{"formula": "second intermediate in the aqueous cleavage of the In-O bond of In(OH)2(H2O)-OSi(OH)3 (a cluster model of a silicate of In) by H2O2 (keeping its O-O bond)", "case": "3 further explicit waters, etchant at 1 mol/L, a path on which the metal first binds the new group; at this point: with the bond whole and a new group other than water on the metal", "xc": "B3LYP-D4/C-PCM", "In–O distance to the leaving group [angstrom]": 2.152}